Computed values

CdCl2-type NiI2 in R-3m by LDA (remark: not the ground state) => energy of formation -0.39 eV per atom [measured: formation enthalpy = -86 kJ/mol, or -0.297 eV/atom (298 K)]
Co₂Ru₆Ho₃B₆ in No. 69 by PBE => energy of formation -0.49 eV per atom
Nb₄C₃Si MAX phase by PBE (remark: doubtful: it includes the strain energy of another functional's geometry) => energy of formation -0.63 eV per atom
PtFeP in No. 189 by SevenNet-l3i5 (machine-learned potential) => energy of formation -0.27 eV per atom
TlMn4SbO9 in C2/m by PBE+U => energy of formation -1.67 eV per atom
ErNdFe17 in R3m by PBE => energy of formation 0.02 eV per atom
CoLi₆B₄O₁₀ in No. 2 by PBE+U => energy of formation -2.56 eV per atom
lead scandium tantalate in No. 25 by r2SCAN+rVV10 (remark: doubtful: it includes the strain energy of another functional's geometry) => energy of formation -2.66 eV per atom
Zn₂Au₃ in No. 166 by PBEsol (remark: doubtful: it includes the strain energy of another functional's geometry) => energy of formation -0.04 eV per atom
SnMgS₂ in No. 187 by rev-vdW-DF2 => energy of formation -0.81 eV per atom
PZT 50/50 in No. 160 by r2SCAN (remark: doubtful: it includes the strain energy of another functional's geometry) => energy of formation -2.68 eV per atom
CuZn₂GeO₄ in No. 160 by LDA (remark: doubtful: it includes the strain energy of another functional's geometry) => energy of formation -1.22 eV per atom
Ti2HfMoSi4 in Pmm2 by PBEsol => energy of formation -0.46 eV per atom
scandium aluminate in No. 161 by AM05 => energy of formation -3.20 eV per atom
IrMnCa₃O₆ in No. 167 by PBE+U => energy of formation -2.52 eV per atom
MgBaK₂P₂O₈ in No. 164 by SevenNet-0+D3(BJ) (machine-learned potential) => energy of formation -2.71 eV per atom